Computed values

With DFT (r2SCAN), we obtain for a (110)-oriented surface of V2Pd3 [I4/mmm] (thickness t = 7.6 Å) (remark: doubtful: the cells may be in different spin or electronic states, so their differences needn't come from the stated change) a γ_surf of 1.86 J/m².

Calculations on the Y_Yb defect (site 1 of 3) in Yb7Au3 [P63mc] (1 of 28 replaced) with BEEF-vdW (remark: doubtful: it includes the strain energy of another functional's geometry) yield an energy of substitution of 0.41 eV.